Calculated properties

Mg diffusion in bulk fcc Ir
functional: r²SCAN
remark: this method missed its lab check
Em(Mg_Ir–V_Ir): 2.66 eV